formula, case, method, remark, result
bare TiN(100) slab, "reaction [C5H7O2]* + Zr(NMe2)4 → NMe2* + [C5H7O2]Zr(NMe2)3* (Zr(NMe2)4 = tetrakis(dimethylamido)zirconium) at a full inhibitor layer of acetylacetone (enol) (bound by Hacac → C5H7O2* + ½ H2; 3.4 per nm²), less one molecule per cell,, 1.78 nm² slab cell, gas phase at 10 Pa", transition-state theory on optB88-vdW//r2SCAN+rVV10, not checked against measurements; with estimated vibrations, "Arrhenius activation energy of the surface reaction starting from the adsorbed state at 250 °C 1.46 eV; log10[k(250 °C)/s⁻¹] for the adsorbed precursor state reacting -6.6; log10(r_fwd / s⁻¹) per site at 250 °C, reverse reaction neglected -13.9"
amorphous Al2O3 with 7.2 OH per nm², "reaction OH* + OctSH → C8H17S* + H2O (OctSH = 1-octanethiol), 2.22 nm² cell, gas at 10 Pa", transition-state theory on rev-vdW-DF2//r2SCAN+rVV10, this method missed its lab check on sticking probabilities; a lower path may exist; one patch of a glass that a learned potential made; the slab has a lower form, Arrhenius activation energy of the surface reaction starting from the adsorbed state at 250 °C 1.01 eV; log10[k(250 °C)/s⁻¹] for the adsorbed precursor state reacting 2.4; log10(k_rev/s⁻¹) at 250 °C 12.1; log10 of the reactive sticking probability at 250 °C -7.0
bare Ru(0001) slab, "reaction Ti(NMe2)4 → C8H23N4Ti* + H* (by C-H scission; Ti(NMe2)4 = tetrakis(dimethylamido)titanium) at a full inhibitor layer of aniline (bound by aniline → C6H6N* + ½ H2; 1.9 per nm²), 1.57 nm² slab cell, gas phase at 10 Pa", transition-state theory on rev-vdW-DF2//r2SCAN+rVV10, not checked against measurements; with estimated vibrations, Arrhenius activation energy of the surface reaction starting from the adsorbed state at 250 °C 0.52 eV; log10[k(250 °C)/s⁻¹] for the adsorbed precursor state reacting 3.1; log10(k_rev/s⁻¹) at 250 °C 6.3; log10 of the reactive sticking probability at 250 °C -9.0
"hydroxylated monoclinic ZrO2(-111), with 4.5 bridging OH per nm²", "reaction O-H* + Ru(EtCp)2 → O-Ru(EtCp)* + EtCpH (Ru(EtCp)2 = bis(ethylcyclopentadienyl)ruthenium) at a full inhibitor layer of aniline (bound by aniline + OH* → C6H6N* + H2O; 2.3 per nm²), less one molecule per cell,, 1.33 nm² cell, gas at 10 Pa", transition-state theory on r2SCAN+rVV10, not checked against measurements; an unconfirmed saddle; with estimated vibrations, Arrhenius activation energy of the surface reaction starting from the adsorbed state at 250 °C 2.31 eV; log10 of the frequency factor for reaction of the adsorbed molecule in s⁻¹ at 250 °C 12.5; log10[k(250 °C)/s⁻¹] for the adsorbed precursor state reacting -9.8; log10(k_rev/s⁻¹) at 250 °C 8.7; log10 of the reactive sticking probability at 250 °C -17.6
"β-Si3N4(0001) with 6.0 OH and 6.0 NH per nm², carrying the product of O-H* + MoO2Br2 → O-MoO2Br* + HBr", "reaction MoO2Br* + H2 → MoHO2* + HBr, 1.50 nm² slab cell, gas phase at 10 Pa", transition-state theory on HSE06-D3(BJ)//r2SCAN+rVV10, not checked against measurements; the reference surface relaxed to a lower form; the slab has a lower form, Arrhenius activation energy of the surface reaction starting from the adsorbed state at 250 °C 1.30 eV; log10[k(250 °C)/s⁻¹] for the adsorbed precursor state reacting -2.4; log10(k_rev/s⁻¹) at 250 °C 9.3; −kB d ln k_des/d(1/T) of the gaseous product at 250 °C 0.27 eV; log10[k_des(product) (s⁻¹)] at 250 °C 12.0; log10 of the reactive sticking probability at 250 °C -15.5
clean C54-TiSi₂(001), "reaction [C2H6N]* + HfCl4 → Cl* + [C2H6N]HfCl3 at a full inhibitor layer of (dimethylamino)trimethylsilane (bound by SiMe3(NMe2) → SiC3H9* + C2H6N*; 1.3 per nm²), 1.57 nm² slab cell, gas phase at 10 Pa", transition-state theory on r2SCAN+rVV10, "not checked against measurements; from a constrained structure, not a true saddle; the slab has a lower form; the top may be a constrained point on the way into the layer; with estimated vibrations", Arrhenius activation energy of the surface reaction starting from the adsorbed state at 250 °C 0.06 eV; log10 of the frequency factor for reaction of the adsorbed molecule in s⁻¹ at 250 °C 13.5; log10[k(250 °C)/s⁻¹] for the adsorbed precursor state reacting 12.8; log10 of the reactive sticking probability at 250 °C -0.1
a-TiO₂ (4.1 OH/nm²), "reaction O-H* + Hf(NMe2)4 → O-Hf(NMe2)3* + HNMe2 (Hf(NMe2)4 = tetrakis(dimethylamido)hafnium) at a full inhibitor layer of 3-hexyne (bound by hexyne + H* → C6H11*; 2.7 per nm²), 1.46 nm² slab cell, gas phase at 10 Pa", transition-state theory on HSE06-D3(BJ)//r2SCAN+rVV10, not checked against measurements; an unconfirmed saddle; one patch of a glass that a learned potential made; with estimated vibrations, Arrhenius activation energy of the surface reaction starting from the adsorbed state at 250 °C 1.01 eV; log10[k(250 °C)/s⁻¹] for the adsorbed precursor state reacting -1.1; log10 of the reactive sticking probability at 250 °C -14.7
a-HfO₂ (6.7 OH/nm²), "reaction O-H* + MoO2Cl2 → O-MoO2Cl* + HCl at a full inhibitor layer of aniline (bound by aniline + OH* → C6H6N* + H2O; 4.2 per nm²), less one molecule per cell,, 1.19 nm² slab cell, gas phase at 10 Pa", transition-state theory on HSE06-D3(BJ)//r2SCAN+rVV10, not checked against measurements; a higher saddle may lie on the way; one patch of a glass that a learned potential made; with estimated vibrations, Arrhenius activation energy of the surface reaction starting from the adsorbed state at 400 °C 1.28 eV; log10[k(400 °C)/s⁻¹] for the adsorbed precursor state reacting 3.6; log10 of the reactive sticking probability at 400 °C -5.2